- Cd5S3Se2 in No. 160: PET-MAD-S 1.6+D3(BJ) (machine-learned potential) cell volume per atom 26 Å^3/atom
- IrRu3O8 in No. 65: DFT (r2SCAN) cell volume per atom 11 Å^3/atom
- BeAl in P-6m2, at 16 GPa: LAK cell volume per atom 11 Å^3/atom
- Cu3Pt in No. 221: DFT (PBEsol) cell volume per atom 12 Å^3/atom
- RuCo2O4 in No. 74, +2% [010] uniaxial strain: CHGNet 0.3.0 (machine-learned potential) cell volume per atom 11 Å^3/atom
- Au7Pd in No. 225: DFT-LDA cell volume per atom 16 Å^3/atom
- BiCu3 in No. 225: PET-OMat-S (machine-learned potential) cell volume per atom 16 Å^3/atom
- Ge4C in No. 12: PET-OMat-S (machine-learned potential) cell volume per atom 19 Å^3/atom